Relaxed structures from a DFT study of the reaction TiBr* → Ti* + Br* on Al-terminated Al3Ti(110) precovered with 5.7 Al(CH3) per nm²

They can include metastable forms and reference structures, such as a clean host or a free molecule. Learned potentials proposed many of the starting structures, and made any amorphous part.

A slab (Al74C8H24Ti18), relaxed in rev-vdW-DF2 with the first 48 atoms held:
124
Lattice="10.842 0 0 -2.7105 12.9145 0 0 0 25" pbc="T T F"
Al 1.355 2.152 6
Al 4.066 2.152 6
Al 6.776 2.152 6
Al 9.487 2.152 6
Al -1.355 6.457 6
Al 1.355 6.457 6
Al 4.066 6.457 6
Al 6.776 6.457 6
Al -1.355 10.762 6
Al 1.355 10.762 6
Al 4.066 10.762 6
Al 6.776 10.762 6
Al 0 0 7.355
Ti 2.711 0 7.355
Al 5.421 0 7.355
Ti 8.132 0 7.355
Ti 0 4.305 7.355
Al 2.71 4.305 7.355
Ti 5.421 4.305 7.355
Al 8.132 4.305 7.355
Al 0 8.61 7.355
Ti 2.711 8.61 7.355
Al 5.421 8.61 7.355
Ti 8.131 8.61 7.355
Al 1.355 2.152 8.71
Al 4.066 2.152 8.71
Al 6.776 2.152 8.71
Al 9.487 2.152 8.71
Al -1.355 6.457 8.71
Al 1.355 6.457 8.71
Al 4.066 6.457 8.71
Al 6.776 6.457 8.71
Al -1.355 10.762 8.71
Al 1.355 10.762 8.71
Al 4.066 10.762 8.71
Al 6.776 10.762 8.71
Ti 0 0 10.066
Al 2.711 0 10.066
Ti 5.421 0 10.066
Al 8.132 0 10.066
Al 0 4.305 10.066
Ti 2.71 4.305 10.066
Al 5.421 4.305 10.066
Ti 8.132 4.305 10.066
Ti 0 8.61 10.066
Al 2.711 8.61 10.066
Ti 5.421 8.61 10.066
Al 8.131 8.61 10.066
Al 4.068 2.139 11.428
Al 6.771 2.132 11.42
Al 1.36 2.164 11.374
Al 9.486 2.156 11.377
Al -1.354 6.463 11.408
Al 1.358 6.455 11.383
Al 4.064 6.451 11.39
Al 6.776 6.456 11.415
Al -1.356 10.764 11.37
Al 6.776 10.764 11.367
Al 1.364 10.774 11.451
Al 4.061 10.773 11.455
Ti 2.697 0.002 12.726
Ti 8.149 0.011 12.719
Al -0.003 0.081 12.848
Ti 0.012 4.296 12.777
Ti 5.41 4.297 12.77
Al 0.017 8.623 12.788
Ti 2.715 8.606 12.791
Al 5.401 8.603 12.786
Al 5.424 0.012 12.866
Al 8.119 4.214 12.886
Al 2.727 4.275 12.955
Ti 8.127 8.609 12.963
Al 1.382 2.062 13.998
Al 9.496 2.112 14.016
Al 9.483 6.287 14.041
Al 4.1 6.434 14.034
Al 1.381 6.512 13.996
Al -1.365 10.944 13.969
Al 6.783 10.957 13.962
Al 4.063 2.168 14.13
Al 6.795 2.166 14.123
Al 6.755 6.266 14.065
Al 1.326 10.812 14.219
Al 4.117 10.811 14.221
Al -1.172 8.605 15.285
Al 6.599 8.639 15.269
Al 0.315 4.272 15.353
Al 2.735 8.782 15.442
Al 3.165 0.088 15.573
Al 7.717 0.099 15.557
Al 5.44 1.481 16.332
Al 2.733 11.649 16.44
H 7.274 12.686 16.826
C 8.957 0.035 17.118
C 1.975 0.006 17.174
H 1.317 0.888 17.238
C 2.708 7.916 17.228
C -0.78 8.821 17.217
C 6.255 8.837 17.209
H -1.38 12.026 17.154
C 0.612 4.234 17.299
H 3.55 7.206 17.29
H 1.779 7.328 17.314
H 5.192 8.995 17.434
H 0.18 9.328 17.388
H 1.692 4.185 17.515
H 8.99 1.018 17.618
H 6.811 9.714 17.578
H -0.765 7.852 17.738
H -1.572 9.441 17.667
H 0.138 3.35 17.754
H 5.429 3.596 17.809
H 0.209 5.131 17.794
H 6.599 7.947 17.759
H 5.9 12.214 17.862
C 5.409 2.515 18.023
H 2.764 8.596 18.087
H -0.138 12.879 18.098
C 2.741 11.281 18.402
H 4.498 2.302 18.603
H 6.279 2.279 18.655
H 1.851 10.718 18.723
H 3.636 10.717 18.71
H 2.747 12.237 18.949
